Computed values

Calculations on rhombohedral In₃O₆Si (R3̄) with linear response in r²SCAN yield an electron-phonon coupling constant λ of 0.69.

With linear response in r²SCAN, we obtain for monoclinic C₃Nb₂Y₂ (C2/m) an electron-phonon coupling constant λ of 0.38.

With linear response in r²SCAN, we obtain for rhombohedral N₂TiZr (R3̄m) an electron-phonon coupling constant λ of 0.82.

With linear response in r²SCAN, we obtain for CaTh3P4 (Cmmm) an electron-phonon coupling constant λ of 0.25.

With linear response in r²SCAN, we obtain for Y4MgAg3 (Pmmm) an electron-phonon coupling constant λ of 0.48.

Calculations on orthorhombic Cd₃La₂Ni₂ (Cmmm) with linear response in r²SCAN yield an electron-phonon coupling constant λ of 0.69.

Calculations on LaAuTl2 (I4/mmm) with linear response in PBEsol yield an electron-phonon coupling constant λ of 0.81.

Calculations on orthorhombic AlGe₅NiY₂ (Amm2) with linear response in r²SCAN yield an electron-phonon coupling constant λ of 0.62.

With linear response in r²SCAN, we obtain for B2 CdY an electron-phonon coupling constant λ of 0.36.

With linear response in PBEsol, we obtain for NTi an electron-phonon coupling constant λ of 0.66.

With linear response in r²SCAN, we obtain for BaPd3Ge (Imma) an electron-phonon coupling constant λ of 0.43.

Calculations on rhombohedral Mo₃Si₂V₃ (R32) with linear response in r²SCAN yield an electron-phonon coupling constant λ of 0.35.